Computed values

DD-PBE0 gives Ti substituting for V in Mg3V2O8 [R-3m] (1 in 4) a theoretical max. energy gap near E_F of 3.767 eV, a theoretical gap between the highest occupied and lowest unoccupied levels of 1.178 eV, a total spin magnetic moment of the cell of 1 μB and a maximum site-projected spin moment of 0.246 μB. In experiments on undoped Mg3V2O8 (Cmce), the optical gap is 3.85 eV (fundamental absorption boundary, optical absorption).
DFT (LDA) predicts that the (010) surface of TlInF3 [C2/m] (8.7 Å film) (remark: doubtful: it includes the strain energy of another functional's geometry) has a surface energy γ of 0.5 J/m².
BEEF-vdW predicts that the (110) surface of Ru3CoNiAl5 [P4mm] (6.3 Å film) has a theoretical energy band gap of 0.0 eV.
HISS gives a free-standing 2D crystal of ordered In0.5Ga0.5Se [Pmm2] (thickness of 2 layers) an ionization energy of 6.4 eV.
hybrid DFT (HSE06) predicts that ordered Zr1.5Ti0.5CoNiGe2 [Pm] has a formation enthalpy of -0.7 eV atom⁻¹.
DD-RSH-CAM predicts that substitutional Pd on the Ge site in alpha-cristobalite germanium(IV) oxide [P4_12_12] (1 of 8 replaced) has a theoretical max. energy gap near E_F of 4.190 eV, a theoretical gap between the highest occupied and lowest unoccupied levels of 4.190 eV, a total spin magnetic moment of the cell of 2 μB and a maximum site-projected spin moment of 0.727 μB. As measured, undoped GeO2 (amorphous) has an optical gap of 5.6 eV (absorption edge, fused glass).
MS2 predicts that TaZr2Ge2 [P4/mbm] (remark: doubtful: it includes the strain energy of another functional's geometry) has a formation enthalpy of -0.8 eV atom⁻¹.
DFT-PBEsol predicts that a neutral Au-site vacancy in Al3AuPt2Zr3 [P31m] (54-atom cell, chemical potentials of the pure elements) has a formation energy of 2.7 eV.
MACE-MPA-0+D3(BJ) (machine-learned potential) gives MgCs2Br3Cl [Immm] a mean atomic volume of 35 Å3/atom.
hybrid DFT (HSE06) predicts that a neutral N-site vacancy (site 1 of 2) in Hf2YN3 [Immm] (30-atom cell, chemical potentials of the pure elements) (remark: doubtful: it includes the strain energy of another functional's geometry) has a formation energy of 3.6 eV.
r²SCAN+rVV10 predicts that a neutral Ni antisite on the Ru site (site 2 of 3) in Al4Ni3Ru3Nb2 [P1] (calculated in a cell of 36 atoms) has a density of states within about 0.4 eV of the Fermi energy of 0.543 states/eV per atom.
DFT-PBEsol gives a (110) slab of InTi3 [Fm-3m] (6.9 Å thick film) a density of states within about 0.2 eV of the Fermi energy of 1.377 states/eV per atom and a spin polarisation of the electronic states near the Fermi level of 0.71 %.
DFT (LDA) predicts that a neutral Ge vacancy (site 1 of 2) in Mn2FeGe3 [Cmmm] (36-atom cell, from the pure elements) (remark: doubtful: it includes the strain energy of another functional's geometry) has a formation energy of 3.4 eV.
DFT-PBEsol predicts that Pd14BiPbAs4 [Cmmm] has a density of states within about 0.4 eV of the Fermi energy of 0.487 states/eV per atom and a ΔE_mix vs. I4/mmm Pd7BiAs2 and I4/mmm Pd7PbAs2 of 1.947 meV/atom.
DFT (r2SCAN) predicts that Pd12W [Im-3] has a density of states within about 0.4 eV of the Fermi energy of 1.093 states/eV per atom.
PBEsol+DMFT gives substitutional Mn on the vanadium site (site 3 of 3) in pentavanadium octasulfide [C2/m] (1 of 10 replaced) a maximum PM-phase persistent d-shell moment of 3.142 μB and a largest instantaneous d-shell magnetic moment of 3.388 μB.